Computed values

Q: What does optB88-vdW//rev-vdW-DF2 give for the reaction SiH₃Cl* → SiH₂Cl* + H* on Si-terminated MnP-type RhSi(011) (axes b < a < c) precovered with 15.2 F per nm² (1.58 nm² of surface per periodic cell) (remark: the same calculation in rev-vdW-DF2 missed its lab check on clean surfaces' barriers; the layer has a lower arrangement that the search missed; the surface itself rearranges; counts from the reactant's rearranged layer; the top may be too high, as its layer is in a higher form than the reactant's; may include a further rebuilding of the surface; the layer is metastable; a lower path, on which other bonds change too, may exist; only an estimate, as no saddle converged; a reactant or product has no intact minimum; it binds differently on the clean surface)?
A: The transition-state destabilisation relative to the clean surface, both energies referenced to the gas (positive = less stable) is 2.16 eV.

Task: estimate the optB88-vdW//rev-vdW-DF2 result for the reaction Co(tmeda)Cl2* → Co(CH3N(CH2)CH2CH2N(CH3)CH3)Cl2* + H* on Co/Si-terminated CoSi(100) precovered with 14.1 Si per nm² (1.56 nm² cell, tmeda: tetramethylethylenediamine) (remark: the same calculation in rev-vdW-DF2 missed its lab check on clean surfaces' barriers; the surface itself rearranges; the clean surface was searched harder than the layer; it binds differently on the clean surface).
Answer: transition-state destabilisation relative to the clean surface, both energies referenced to the gas (positive = less stable) 1.70 eV

Task: estimate the optB88-vdW//rev-vdW-DF2 result for the reaction Rh(CH2CHCH2)(CO)2* → Rh(CH2CHCH2)(CO)* + CO* on Rh(211) precovered with 11.2 H per nm² (1.07 nm² cell) (remark: the same calculation in rev-vdW-DF2 missed its lab check on clean surfaces' barriers; it binds differently on the clean surface).
Answer: transition-state destabilisation relative to the clean surface, both energies referenced to the gas (positive = less stable) 1.20 eV

Q: What does rev-vdW-DF2 give for AlH(CH₃)₂* → AlH(CH₃)* + CH₃* on θ-CuAl₂(001) (Al-terminated) with 2.2 dmap/nm² preadsorbed (1.83 nm² cell, dmap: 1-dimethylamino-2-propoxide) (remark: this method missed its lab check on clean surfaces' barriers; the surface itself rearranges; the layer rearranges into a higher form than its reference, and a lower one may exist; it binds differently on the clean surface; the clean surface's cell may differ in width)?
A: The transition-state destabilisation relative to the clean surface, both energies referenced to the gas (positive = less stable) is 0.84 eV.

Task: estimate the RPBE//rev-vdW-DF2 result for the reaction NH₃* → NH₂* + H* on Ru(0001) precovered with 1.3 hfac per nm² (1.59 nm² cell, hfac: hexafluoroacetylacetonate) (remark: the clean surface's cell may differ in width).
Answer: transition-state destabilisation relative to the clean surface, both energies referenced to the gas (positive = less stable) -0.08 eV

Task: estimate the optB88-vdW//rev-vdW-DF2 result for Ni(CH₂CHCH)* → Ni* + CH₂CHCH* (NiAl(110), Al/Ni-terminated, precovered with 6.4 Al(CH₃) nm⁻²) (0.94 nm² of surface per periodic cell) (remark: the same calculation in rev-vdW-DF2 missed its lab check on clean surfaces' barriers; the layer rearranges into a higher form than its reference, and a lower one may exist; it binds differently on the clean surface).
Answer: transition-state destabilisation relative to the clean surface, both energies referenced to the gas (positive = less stable) -0.03 eV

Q: What does optB88-vdW//rev-vdW-DF2 give for H abstraction from CH₃CH(CH₃)OH* to give CH₃CH(CH₃)O* and H* on Mo(110) bearing 1.7 PhEt per nm² (1.75 nm² cell, PhEt: ethylbenzene) (remark: the same calculation in rev-vdW-DF2 missed its lab check on clean surfaces' barriers; the search may have missed a lower arrangement of the layer; the clean surface's cell may differ in width)?
A: The transition-state destabilisation relative to the clean surface, both energies referenced to the gas (positive = less stable) is 0.13 eV.

Q: What does RPBE//rev-vdW-DF2 give for the dissociation of adsorbed AlCl₃ into adsorbed AlCl₂ and Cl on the F-covered, Al-terminated Al₃Ti(110) surface (15.0 F nm⁻²) (1.4 nm² of surface per periodic cell) (remark: the saddle has no imaginary mode on a rigid slab; the surface itself rearranges; counts from the reactant's rearranged layer; may include a further rebuilding of the surface; it binds differently on the clean surface)?
A: The transition-state destabilisation relative to the clean surface, both energies referenced to the gas (positive = less stable) is 1.09 eV.

Q: What does rev-vdW-DF2 give for the dissociation of adsorbed NiCl₂ into adsorbed NiCl and Cl on Ni/Si-terminated NiSi(111) with 5.2 preadsorbed I atoms per nm² (1.16 nm² of surface per periodic cell) (remark: this method missed its lab check on clean surfaces' barriers; the barrier may be too high, as the path starts above the reactants' lowest state; the saddle has no imaginary mode on a rigid slab; the layer rearranges into a higher form than its reference, and a lower one may exist; the saddle is mainly another motion than the bond's breaking)?
A: The transition-state destabilisation relative to the clean surface, both energies referenced to the gas (positive = less stable) is 1.48 eV.

Task: estimate the optB88-vdW//rev-vdW-DF2 result for the surface step Al(CH₃)₂Cl(ads) → Al(CH₃)Cl(ads) + CH₃(ads) on Al/Co-terminated CoAl(110) with a preadsorbed CO coverage of 6.6 nm⁻² (0.91 nm² of surface per periodic cell) (remark: the same calculation in rev-vdW-DF2 missed its lab check on clean surfaces' barriers; the saddle has no imaginary mode on a rigid slab; the layer rearranges into a higher form than its reference, and a lower one may exist; it binds differently on the clean surface).
Answer: transition-state destabilisation relative to the clean surface, both energies referenced to the gas (positive = less stable) 0.52 eV

Task: estimate the optB88-vdW//rev-vdW-DF2 result for the reaction Ti(N(CH3)2)2Cl2* → Ti(N(CH3)2)Cl2* + N(CH3)2* on Al-terminated γ-TiAl(110) precovered with 3.7 CH3CH(CH2)CH3 per nm² (1.37 nm² cell) (remark: the same calculation in rev-vdW-DF2 missed its lab check on clean surfaces' barriers; the surface itself rearranges; the layer rearranges into a higher form than its reference, and a lower one may exist; may include a further rebuilding of the surface; it binds differently on the clean surface).
Answer: transition-state destabilisation relative to the clean surface, both energies referenced to the gas (positive = less stable) 3.01 eV

Q: What does rev-vdW-DF2 give for bond cleavage in CH₃CH₂I* yielding CH₃CHI* and H* on the (111) facet of Ir after preadsorption of 1.9 C5H4Et per nm² (1.61 nm² of surface per periodic cell) (remark: this method missed its lab check on clean surfaces' barriers; a reactant or product has no intact minimum; the clean surface's cell may differ in width)?
A: The transition-state destabilisation relative to the clean surface, both energies referenced to the gas (positive = less stable) is 0.47 eV.

Q: What does optB88-vdW//rev-vdW-DF2 give for the surface reaction WOF₄_ad → WOF₃_ad + F_ad on Si-terminated WSi₂(112) (tetragonal phase) in the presence of 12.1 coadsorbed O per nm² (1.24 nm² of surface per periodic cell) (remark: the same calculation in rev-vdW-DF2 missed its lab check on clean surfaces' barriers; the barrier may be too high, as the path starts above the reactants' lowest state; the surface itself rearranges; the layer rearranges into a higher form than its reference, and a lower one may exist; may include a further rebuilding of the surface; DFT didn't follow the whole path; an earlier saddle may be higher; the clean surface's value is doubtful)?
A: The transition-state destabilisation relative to the clean surface, both energies referenced to the gas (positive = less stable) is 0.89 eV.

Q: What does optB88-vdW//rev-vdW-DF2 give for the reaction SiH3Cl* → SiH3* + Cl* on Si-terminated C54-TiSi2(111) precovered with 3.9 (Cp) per nm² (1.82 nm² cell) (remark: the same calculation in rev-vdW-DF2 missed its lab check on clean surfaces' barriers; the layer has a lower arrangement that the search missed; the surface itself rearranges; DFT didn't follow the whole path; the clean surface's value is doubtful; the clean surface's cell may differ in width; it binds differently on the clean surface)?
A: The transition-state destabilisation relative to the clean surface, both energies referenced to the gas (positive = less stable) is 0.59 eV.

Q: What does r²SCAN+rVV10//rev-vdW-DF2 give for the reaction SiHCl3* → SiHCl2* + Cl* on Si-terminated CoSi2(111) precovered with 0.7 iPr-dad per nm² (1.49 nm² cell, iPr-dad: 1,4-diisopropyl-1,4-diazabutadiene) (remark: the same calculation in rev-vdW-DF2 missed its lab check on clean surfaces' barriers; the clean surface's cell may differ in width)?
A: The transition-state destabilisation relative to the clean surface, both energies referenced to the gas (positive = less stable) is -0.30 eV.

Q: What does RPBE//rev-vdW-DF2 give for the reaction AlCl3* → AlCl2* + Cl* on Al/Rh-terminated RhAl(110) precovered with 15.8 Rh per nm² (1.01 nm² cell) (remark: the clean surface's value is doubtful)?
A: The transition-state destabilisation relative to the clean surface, both energies referenced to the gas (positive = less stable) is -0.10 eV.